Computed values

| Compound | Symmetry | Case | measured | Method | Calculated band gap [eV] |
|---|---|---|---|---|---|
| Zr₂Ta₂NbCo intermetallic | #12 | -1% uniaxial strain along [001] | - | DFT-r2SCAN | 0.00 |
| LuNi₅ intermetallic | #191 | +3% uniaxial strain along [0001], other dimensions held | - | DFT-PBEsol | 0.00 |
| C₄Cl₄S₃ | #2 | - | - | HSE06+D3(BJ) | 3.04 |
| strontium lead sulfide Sr₄PbS₅ | #87 | - | - | DFT-HSE06 | 3.05 |
| zirconium nickel arsenide ZrNiAs | #63 | - | - | HSE06+D3(BJ) | 0.00 |
| iron thallium oxide FeTlO₃ | #148 | +1.5% shear strain between [1-100] and [11-20] | - | DFT-HSE06 | 0.00 |
| Y₆PbGe₃Si₄ | #1 | -1.5% biaxial strain in the (001) plane | - | mBEEF | 0.00 |
| strontium bismuth lead oxide SrBi₂PbO₆ | #146 | - | - | SCAN | 1.99 |
| Na₃BrI₂ | #9 | P1 order with 56% unlike pairs | - | DFT-PBEsol | 3.66 |
| zinc sulfide ZnS | #136 | - | ZnS (sphalerite, F-43m): band gap = 3.6 eV | DD-r²SCANH | 3.95 |
| platinum cobalt nickel germanide Pt₂CoNiGe₂ | #115 | - | - | DFT-HSE06 | 0.00 |
| lanthanum tantalum oxide LaTaO₄ | #36 | -3% uniaxial strain along [100] | - | DFT-HSE06 | 5.22 |
| Ta4ReWMnCr | Pmm2 | - | - | DFT-HSE06 | 0.00 |
| RaAgSH | #129 | - | - | DFT-HSE06 | 2.40 |
| Pd5ZnAl2 | Cmmm | - | - | DFT-HSE06 | 0.00 |
| Mo₄Te₅S₃ | #8 | +4.5% shear strain between [001] and [010] | - | DFT-HSE06 | 1.07 |
| C₇Cl₉N | #43 | - | - | HSE06+D3(BJ) | 4.57 |
| Te | #19 | - | Te (trigonal): band gap = 0.33 eV (300 K, direct) | vdW-DF3-opt1 | 0.00 |
| C₄S₆ | #14 | -2% biaxial strain in the (010) plane | - | HSE06+D3 | 2.54 |
| sodium indium fluoride Na₅InF₈ | #166 | started as C2/m | - | PBEsol+D3(BJ) | 4.32 |
| Pt₄NiCu₅ intermetallic | #12 | - | - | LDA+SOC | 0.00 |
| C₄₆H₄₄N₆S₂ | #2 | - | - | TASK | 1.02 |
| Ba₃PbW₂O₆F₈ | #1 | - | - | mBJ | 4.21 |
| Rb₂Sb₂SSe₃ | #1 | - | - | mTASK | 2.74 |
| CaMg5Se6 | C2/m | - | - | M11 | 7.97 |
| GaAl₃P₂Sb₂ | #8 | +3% biaxial strain in the (001) plane | - | DFT-HSE06 | 0.70 |
| MgZr₂Pt₄Zn intermetallic | #166 | - | - | optB88-vdW | 0.00 |
| copper zinc lead sulfide Cu₂ZnPbS₄ | #40 | - | - | DFT-HSE06 | 0.00 |
| titanium molybdenum sulfide Ti₂MoS₆ | - | ultrathin sheet, on the lattice of W2MoS6 | - | DFT-r2SCAN | 0.00 |
| tantalum cobalt nickel silicide Ta₂Co₃NiSi₆ | #160 | at 3 GPa | - | vdW-DF-C09 | 0.00 |
| lutetium bromide Lu₂Br₅ | #11 | +3% uniaxial strain along [010], other dimensions held | - | HSE06+D3(BJ) | 0.00 |
| VRuGa intermetallic | #194 | on the lattice of VNiGa | - | DFT-HSE06 | 0.00 |